Simulation summary

short-circuited TiN(111)/Hf0.5Zr0.5O2(001)/TiN(111) capacitor with a polar Pca2_1 film and Ti-terminated electrodes, 8 cation planes thick, ordered alloy, rock-salt TiN strained to fit the film, abrupt single-domain model, polarization counted from cubic fluorite, with Ta in place of all the outermost cations and 1/2 O added for each outermost cation at its top interface, at the top electrode / TASK on r2SCAN+rVV10 geometries (remark: the same calculation in r2SCAN+rVV10 missed its lab check; includes any change in the interface's bonding) / n-type SBH difference between polarization states (away from minus toward the electrode): 0.09 eV
a shorted capacitor of wurtzite Al0.86B0.14N (0001) between Ru(0001) electrodes, 8 cation planes thick, ordered alloy with zigzag chains of the rarer cation, hcp Ru strained to fit the film, single domain / LDA on r2SCAN+rVV10 geometries (remark: the same calculation in r2SCAN+rVV10 missed its lab check; an interface reacted; includes any change in the interface's bonding) / n-type SBH difference between polarization states (away from minus toward the electrode): -0.61 eV